Computed values

- ilmenite-type MnSnO3: r2SCAN+U abs(m_spin) on Mn (SOC) 4.21 μ_B
- Hf2Rh4Pt2B (I4/mmm): DFT-r2SCAN reflectance at 450 nm 53 %, reflectance at 550 nm 49 %, reflectance at 633 nm 51 %, reflectance at 650 nm 52 %
- Bi2Pd(SeO3)4 (P21/c): DFT-r2SCAN Bi 6s PDOS per atom integrated over occupied states 1.9, occupied Bi 6s band center relative to the valence band maximum -8.52 eV, Bi 6p PDOS per atom integrated over occupied states 1.2, occupied Bi 6p band center relative to the valence band maximum -4.47 eV, Pd 4d PDOS per atom integrated over occupied states 8.6, occupied Pd 4d band center relative to the valence band maximum -1.33 eV
- Ni2AuSe4 (P-1): DFT-r2SCAN PDOS(E_F) of nickel 3d orbitals per eV per atom of Ni 0.79, PDOS(E_F) of gold 5d orbitals per eV per atom of Au 0.25, PDOS(E_F) of selenium 4p orbitals per eV per atom of Se 0.51